| formula | system | functional | remark | result |
|---|---|---|---|---|
| a shorted capacitor of wurtzite GaN (0001) between Ru(0001) electrodes | 8 cation planes thick, hcp Ru strained to fit the film, abrupt single-domain model | r2SCAN+rVV10 | this method missed its lab check; includes any change in the interface's bonding | change in the interfacial barrier E_C − E_F on ferroelectric switching (P away from minus toward the electrode) -0.56 eV; n-type SBH difference between polarization states (away from minus toward the electrode, scaled to large film thickness) -0.54 eV; effective screening length of the metal–ferroelectric interface -0.018 Å |
| T-phase (P4mm) BaTiO3 (001) layer between two grounded Pt (001) contacts | 17 cation planes thick, ending in BaO, at -2% biaxial strain, fcc Pt strained to fit the film, abrupt single-domain model | PBEsol with a finer k-mesh on r2SCAN+rVV10 geometries | the same calculation in r2SCAN+rVV10 missed its lab check; a band edge may be pinned at the Fermi level; includes any change in the interface's bonding | change in the interfacial barrier E_C − E_F on ferroelectric switching (P away from minus toward the electrode) -0.47 eV |